| Crystal | Space group | Theory | Electron effective mass m* [m_e] |
|---|---|---|---|
| Cl6 Tl3 Y1 | C2 | r²SCAN+rVV10 | 0.84 |